- ScGeO₃ (#162): r2SCAN heat of formation -2.68 eV per atom
- MgO (Fm-3m): HSE06 calculated VBM–CBM gap 6.68 eV [measured: band gap 7.8 eV (magnesia)]
- CaNb2Ir2 (I4/mmm): r²SCAN+rVV10 B_0 162 GPa
- Y₃BiO₆ (#148), zirconium-on-yttrium substitution: r²SCAN, against HSE06's band edges donor CTL below the CB minimum 1.23 eV, acceptor energy level E_A measured from the top of the valence band 2.61 eV, deepest defect level measured from the nearest band edge 1.23 eV
- CaEuN₂ (#12): r²SCAN+rVV10 modulus of rigidity (G) 48 GPa, modulus of elasticity 118 GPa
- SrSc₂O₄ (#63): r2SCAN V/N 12.6 Å^3/atom
- ScHfSb (#129): r2SCAN surface energy of the most stable facet and termination 0.67 J/m2, WF of the most easily formed facet in its most stable termination 4.16 eV
- ScC (Pnma), dilute P solute: r2SCAN heat of solution of phosphorus on the carbon sublattice -0.89 eV, solution energy of P on the C site at saturation 1.75 eV, relaxation volume of P on the C site 10.7 Å³
- Ca₄GeN₄ (#14): G0W0 from r²SCAN (with r²SCAN's spin-orbit coupling added) calculated G0W0+SOC direct band gap 2.69 eV, calculated direct QP gap minus fundamental QP gap (G_0W_0, SOC included) 0.00 eV
- TiRhSn (#216), (331) facet: r2SCAN E_surf 1.33 J/m2
- Sc₅Rh₂Al₄ (#55): r2SCAN calculated density 4.38 g/cc, energy above the convex hull of competing phases 31 meV per atom, E_coh per atom 4.85 eV per atom, Fermi-level density of states 0.48 per eV per atom
- h-BN, iron-on-boron substitution: r²SCAN+rVV10, against HSE06's band edges donor CTL below the CB minimum 4.28 eV, acceptor energy level E_A measured from the top of the valence band 3.73 eV, deepest defect level measured from the nearest band edge 1.78 eV, defect PL peak position 3.22 eV, classical capture barrier 5.08 eV
- Hg2TeS (Pna21), (210) surface: r²SCAN+rVV10 E_surf 0.25 J/m2
- Na₂Sn(C₂O₄)₂ (#15): r2SCAN heat of formation -1.46 eV per atom
- AuSn2 (Pbca): r²SCAN+rVV10 modulus of rigidity (G) 28 GPa, modulus of elasticity 75 GPa [measured: Young's modulus 103 GPa (interfacial layer, nanoindentation)]
- In₃GaSb₄ (#121): a fit to the RPA's screening (on r²SCAN's bands) inverse screening length 1.11 Å⁻¹
- Fe₂Zn (#69), (001) facet, slab: large: r2SCAN E_ads(N) from r2SCAN -1.63 eV, E_ads(O) from r2SCAN -1.41 eV, r2SCAN adsorption energy of N relative to that of O -0.22 eV
- Ca₂BiO₂(PO₄) (#36): r2SCAN V/N 14.1 Å^3/atom
- NaTbO₂ (#141), (101) facet: r2SCAN E_surf 0.87 J/m2
- ScZr₉Al₂ (#123): r2SCAN V/N 21.8 Å^3/atom
- calcite-type AlBO₃ (#167): HSE06 smallest HSE06 direct gap between the first and second conduction bands near the band edge (up to 5 eV) 0.80 eV
- ErNiGeSi2 (Cmmm), (131) surface, no spin: r2SCAN E_surf 1.27 J/m2
- Co₅Al₆ (#71), (123) facet: r2SCAN WF 4.76 eV
- BiCuO2 (P21/m): HSE06 calculated E_g (direct) 2.17 eV, calculated SOC-corrected band gap 1.71 eV